Simulation summary

* ErTb2K3S6 (C2/m, monoclinic): r²SCAN+rVV10 (remark: 4f levels left out) computed least direct gap 3.02 eV
* GaCdAgTe3 (Cm, monoclinic): r²SCAN+rVV10 elastic constant (C46) -5.1 GPa
* LaY4S5 (Immm): DFT-r2SCAN elastic constant (C44) 24.6 GPa, elastic constant (C55) 101 GPa, elastic constant (C66) 25.8 GPa
* SnFeLaSrO6 (Pc, monoclinic): r²SCAN+U computed least direct gap slope with log volume -0.19 eV, log moment slope with log volume 0.02, hydrostatic bulk modulus 167 GPa
* V4MgO8 (Pm, monoclinic): DFT-HSE06 computed least direct gap 1.72 eV
* W3O8 (Cmmm, orthorhombic): r²SCAN+U log moment slope with log volume 1.06, hydrostatic bulk modulus 286 GPa
* CrAgCaF6 (P-31c, trigonal): r²SCAN+U bulk over shear modulus 3.27, longitudinal sound speed 4.13 km/s, transverse sound speed 1.93 km/s, mean sound speed 2.17 km/s, Debye temperature 265 K, minimum lattice thermal conductivity 0.75 W/(m K)
* Sn3BaAs3 (R-3, rhombohedral): r²SCAN+rVV10 interband ε2 (3 eV) 13, interband ε2 (5 eV) 9.3
* Bi2Ba4S (C2/m, monoclinic): r²SCAN shifted to the HSE06 gap with spin–orbit coupling refractive index at long wavelengths 3.30, electronic permittivity 10.9, refractive index at 589 nm 3.29, birefringence at long wavelengths 0.417, birefringence at 589 nm 0.335, onset of direct absorption at 1 per μm 0.57 eV
* Ir3RuNi3 (P6_3/m, hexagonal), Ir-193 Mossbauer data: DFT-r2SCAN isomer shift against Ir metal (Ir) 0.68 mm/s
* AgPd3Y2Si4 (P-4m2, tetragonal): DFT-r2SCAN electrons per atom (filled shells, Y 4d) 2.1, band centre from the Fermi level (filled shells, Y 4d) -2.55 eV, electrons per atom (filled shells, Pd 4d) 9.2, band centre from the Fermi level (filled shells, Pd 4d) -4.35 eV, electrons per atom (filled shells, Ag 4d) 9.7, band centre from the Fermi level (filled shells, Ag 4d) -5.76 eV
* FeLi3H7 (Cm, monoclinic): r²SCAN shifted to the HSE06 gap refractive index at long wavelengths 1.96, electronic permittivity 3.83, refractive index at 589 nm 2.00, birefringence at long wavelengths 0.088, birefringence at 589 nm 0.092, Abbe number 31
* SrPdGe (P213): DFT-r2SCAN mean Bader basin volume (Sr) 20.6 Å³, mean Bader basin volume (Pd) 27.3 Å³, mean Bader basin volume (Ge) 25.1 Å³
* ZrYSi2 (Amm2, orthorhombic): DFT-r2SCAN elastic constant (C44) 70.3 GPa, elastic constant (C55) 55.9 GPa, elastic constant (C66) 129 GPa
* Au2NiF8 (C2, monoclinic): r²SCAN+U+rVV10 field gradient Vzz (Ni) 3.30 ×10²¹ V/m², field gradient's asymmetry (Ni) 0.11, quadrupole coupling size (Ni) 12.9 MHz, highest NQR line (Ni) 6.47 MHz
* Ta2O5 (Pbam, orthorhombic): DFT-r2SCAN electron density of states mass 1.1 m_e, effective density of conduction states at 300 K 3.1e+19 per cm³, distance to the next conduction band 0.82 eV, hole mass 5.7 m_e, hole density of states mass 6.8 m_e, effective density of valence states at 300 K 4.5e+20 per cm³
* Y3Na3TeS8 (R-3m, rhombohedral): DFT-r2SCAN field gradient Vzz (Te) -4.81 ×10²¹ V/m², field gradient's asymmetry (Te) 0.00
* MoTa2S6 (C2/m, monoclinic): r²SCAN+rVV10 mean interband ε2 from 800 to 2500 nm 6.6
* Rb2MnU3O11 (R-3c): r²SCAN+U magnetisation 0.23 T
* CuZrSi (I4/mmm, tetragonal): DFT-r2SCAN resistivity times mean free path along worst axis 18.6 ×10⁻¹⁶ Ω m²
* Sc5SiS4 (I4/m, tetragonal): DFT-r2SCAN mean interband ε2 from 800 to 2500 nm 5.2
* SrLaTcN4 (P21/m): DFT-r2SCAN formation energy -0.97 eV/atom
* VSrNaS4 (P2_1/m, monoclinic): DFT-HSE06 computed least direct gap 2.20 eV, computed band gap with spin-orbit coupling 2.12 eV
* InAg4Sc2 (R-3m, rhombohedral): DFT-r2SCAN interband ε2 (0.5 eV) 65, interband ε2 (0.75 eV) 37, interband ε2 (1 eV) 19, interband ε2 (1.25 eV) 16, interband ε2 (1.5 eV) 15, interband ε2 (2 eV) 15